crystal  space group  method  electron mass (in the ab plane) [m_e]  electron mass (along c) [m_e]
Ag<sub>5</sub>(PO<sub>4</sub>)Te  P4/nmm, tetragonal  DFT (r2SCAN)  0.35  0.26